Calculated properties

| Crystal | Symmetry | Theory | Electron band mass [m₀] |
|---|---|---|---|
| ZnMg₃S₃O | No. 38 | DFT (PBEsol) | 0.26 |